* IrCo2GeSi2 [Amm2]: HSE06 hybrid DFT (remark: doubtful: it relaxed to a cell whose proportions differ from the given one's by over 8%) electronic density of states near the Fermi level (within about 0.2 eV) 0.227 states/eV per atom, spin polarization near EF 45.49 %, maximum site-projected spin moment 1.442 Bohr magnetons
* Hf3S5Se [Cm], +1.5% shear strain between [010] and [100]: PET-MAD-S 1.6+D3(BJ) (machine-learned potential) energy difference ΔE with respect to the unstrained lattice 0.333 meV per atom, shear stress σs 0.308 GPa
* Ge3Si2C [P3m1], +4.5% shear strain between [11-20] and [0001]: r2SCAN meta-GGA average nearest-neighbour interatomic distance 2.184 Å, minimum first-shell coordination distance d_min of C 2.004 Å, longest C bond length in the first coordination shell 2.231 Å
* NaLiBa2Nb4O12 [I4/mmm]: TASK electronic density of states near the Fermi level (within about 0.4 eV) 0.177 states/eV per atom
* TiNi6Si [P4/mmm], keeping the VNi6Si lattice: DFT (PBEsol) average nearest-neighbour interatomic distance 2.436 Å, mean bond length between the Ti site and its 12 nearest neighbours 2.489 Å
* PuZn2 [Fd-3m]: DFT (PBEsol) density 11.66 g/cm^3, average nearest-neighbour interatomic distance 2.816 Å, cell parameter a 7.531 Å, mean bond length between the Zn site and its 6 nearest neighbours 2.662 Å [measured: density 10.54 g/cm³ (Cu2Mg type, from X-ray cell), a = 7.76 Å (Cu2Mg type, Pu-rich)]
* Y2Ni4AlGe3 [P-4m2], uniaxial strain ε = +3% along [100]: r2SCAN meta-GGA electronic density of states near the Fermi level (within about 0.2 eV) 0.572 states/eV per atom, energy difference ΔE with respect to the unstrained lattice 6.548 meV per atom, uniaxial tensile stress (negative in compression) 4.306 GPa
* RhAg3Cu4 [P2/m]: SCAN+rVV10 electronic density of states near the Fermi level (within about 0.2 eV) 0.449 states/eV per atom
* Al7PAs2Sb4 [R3m]: mTASK reciprocal of the direction-averaged inverse hole effective mass 0.326 m_0
* Mn2CoPb3 [Cmmm]: r2SCAN meta-GGA (remark: doubtful) ΔEf 0.13 eV/atom
* Mo3Rh2Cu3 [R32]: r2SCAN meta-GGA V/N 13.9 A^3/atom
* AuIn3As2Se2 [P-4m2]: HSE06 hybrid DFT (remark: doubtful: the k-mesh, or the interpolation on it, may be too coarse) calculated bandgap 0.18 eV
* Y3Pt2Hg3 [P-62m]: DFT (PBEsol) V/N 22.1 A^3/atom
* Sr2LiAgIn4Pb2 [Amm2]: DFT (PBEsol) V/N 26.8 A^3/atom
* TiPt2SSe5 [P3m1], ε_biax = +1% in the (0001) plane: rev-vdW-DF2 electronic density of states near the Fermi level (within about 0.2 eV) 0.252 states/eV per atom, energy difference ΔE with respect to the unstrained lattice 1.882 meV per atom, direction-averaged in-plane stress σip (positive for tension) 1.462 GPa
* C4Se6 [P2_1/c]: PBE0 calculated smallest valence-to-conduction band gap at the same k-point 2.495 eV
* CaYB2S6 [R-3]: DFT (PBEsol) ΔEf -1.01 eV/atom
* CoPd4Ni2Au [P4mm]: MACE-MPA-0 (machine-learned potential) incompressibility 167 GPa
* ZnY2SnN4 [I-42m]: DFT (PBEsol) CBM effective mass 0.22 m_0
* rhodochrosite (MnCO3) [R-3c], +2% uniaxial strain along [0001], other dimensions held: DFT (PBEsol) (remark: doubtful) reciprocal of the direction-averaged inverse hole effective mass 3.280 m_0
* Ti4Mo3 [Cm], under 15 GPa pressure: r2SCAN meta-GGA V/N 14.9 A^3/atom
* Ta3Nb2Ru3 [Cmmm]: r2SCAN meta-GGA density 13.20 g/cm^3, average nearest-neighbour interatomic distance 2.733 Å, cell parameter a 6.385 Å, unit-cell parameter b 8.957 Å, c lattice constant 4.539 Å, average Ta-site bond length (first coordination sphere) 2.905 Å
* La4Pt3Au [Pmm2]: PET-OMat-S (machine-learned potential) lowest Γ-point phonon frequency excluding acoustic modes (imaginary reported as negative) 32.57 cm⁻¹
* Pd2NCl [P-6m2], on the lattice of Cu2NCl: DFT (PBEsol) electronic density of states near the Fermi level (within about 0.4 eV) 0.794 states/eV per atom